## Co in P63/mmc, in shear on (0001) along [1-100], other stresses relaxed
DFT (PBEsol) results
remark: not checked against measurements
engineering shear strain at the peak stress: 9.4 %